Task: estimate the HSE result for a Ti substitutional on Nb (Ti_Nb) in fergusonite YNbO4 (C2/c) (remark: further charges may be stable).
Answer: (+/2+) double donor level above the valence band 0.66 eV, (+/2+) double donor level below the conduction band 4.58 eV, (-/+) transition level above the valence band 1.02 eV and (-/+) transition level below the conduction band 4.22 eV

Q: What does r²SCAN with HSE06 band edges give for a Cu antisite on the In site (Cu_In) in Cu2HgIn2S5 (Cm) (under growth conditions most conducive to the defect, on the 2a site at (0.79, 0, 0.81)) (remark: further charges may be stable)?
A: The formation energy with the Fermi level at midgap is 0.59 eV.

Q: What does r²SCAN with HSE06 band edges give for an Ag antisite on the Hg site (Ag_Hg) in AgCuHgSiS4 (I-4)?
A: The (-/0) acceptor level above the valence band is 0.10 eV and the (-/0) acceptor level below the conduction band is 1.36 eV.

Q: What does r²SCAN+rVV10 with HSE06 band edges give for P on Se's site in RbBSe3 (P21/c) (site 4e at 0.44 0.68 0.68, in the growth that favours it most)?
A: The formation energy with the Fermi level at midgap is 0.98 eV.

Q: What does r²SCAN with HSE06 band edges give for interstitial H (H_i) in CuAlTeSe (Cc) (at the allowed chemical potentials that minimize its formation energy) (remark: further charges may be stable)?
A: The formation energy with the Fermi level at midgap is 1.55 eV.

Task: estimate the r²SCAN result for a neutral O vacancy (V_O) in Zr3Al2O (P4132) (O-rich).
Answer: formation energy before relaxation 6.39 eV and Δμ_tot 0.0 μB

Task: estimate the r²SCAN result for Ti3TaN4 (100) (Pm-3m) (outermost layer Ti2N2, subsurface TiTaN2 and, on the other side, outermost layer TiTaN2, subsurface Ti2N2).
Answer: average surface formation energy 1.52 J m-2 and isotropic part of the mean tensile surface stress 4.8 N/m

Q: What does r²SCAN give for the (110) surface of Mg2GeO4 (Fd-3m) (ending in half a plane of MgO2 over MgGeO2)?
A: The displacement of surface oxygen atoms away from the middle of the slab is -0.06 angstrom and the displacement of surface magnesium atoms away from the middle of the slab is 0.00 angstrom.

Task: estimate the r²SCAN result for the (101) surface of marcasite FeS2 (Pnnm) (ending in S over Fe).
Answer: energy of occupied surface states above the valence band maximum 0.15 eV, unoccupied surface-state position below the conduction band edge 0.39 eV and direction-averaged surface stress (tensile positive) 0.3 N/m

Task: estimate the HSE result for the Si-N pair (Si_Hf–N_i) in monoclinic HfO2.
Answer: spin magnetic moment in the +5 charge state 0 μB, spin magnetic moment in the +3 charge state 0 μB, spin magnetic moment in the +2 charge state 1 μB, spin magnetic moment in the +1 charge state 0 μB and spin magnetic moment in the -1 charge state 0 μB

Task: estimate the r²SCAN with HSE06 band edges result for a Si antisite on the P site (Si_P) in CdSiP2 chalcopyrite (at the allowed chemical potentials that minimize its formation energy).
Answer: defect formation energy at the valence band maximum (q = +3) 1.93 eV, defect formation energy at the valence band maximum (q = +2) 1.42 eV, defect formation energy at the valence band maximum (q = +1) 1.12 eV, defect formation energy at the valence band maximum (q = 0) 1.32 eV and defect formation energy at the valence band maximum (q = -1) 2.14 eV

Q: What does r²SCAN give for Na3SbO3 (100) (I-43m) (outermost layer Na, subsurface 2 Na)?
A: The displacement of surface sodium atoms away from the middle of the slab is -0.05 angstrom.

Q: What does r²SCAN+rVV10 with HSE06 band edges give for an Al substitutional on Mg (Al_Mg) in Na14Mg2Te9 (P-3) (at the allowed chemical potentials that minimize its formation energy) (remark: further charges may be stable)?
A: The formation energy with the Fermi level at midgap is 0.17 eV.

Task: estimate the HSE result for a K substitutional on Ba (K_Ba) in double perovskite Ba2InNbO6.
Answer: (-/+) transition level above the valence band 0.51 eV and (-/+) transition level below the conduction band 4.61 eV

Q: What does r²SCAN+rVV10 give for CsNdTe2 (10-14) (R-3m) (outermost layer Te, subsurface CsNd)?
A: The displacement of surface tellurium atoms away from the middle of the slab is 0.02 angstrom.

Q: What does r²SCAN give for Pt5InSi (112) (P4/mmm) (outermost layer 2 Pt, subsurface PtInSi)?
A: The vacuum work function is 5.14 eV.